1. RuNb2(10-10) slab (#164), slab thickness = 15.6 Å: r2SCAN electron work function 3.86 eV
2. Mo5W4Nb(110) slab (#123), slab thickness = 8.9 Å: AM05 electron work function 4.32 eV
3. FrGaP (Immm), (100) surface, 5.8 Å film: PBEsol electron work function 2.82 eV
4. rutile MoO2(110) slab (#136), slab thickness = 3.5 Å: HSE06 electron work function 5.99 eV [observed: MoO2 (P21/c): work function 5.9 eV (photoemission spectroscopy)]